Simulation summary

crystal & symmetry & theory & EPC constant λ calculated with r2SCAN \\
\hline
LuBeGe & P-6m2 & linear response in r2SCAN & 0.34 \\
Ba2In7Ge & P-4m2 & linear response in r2SCAN & 0.44 \\
Pa5Hf & C2/m & linear response in r2SCAN & 0.57 \\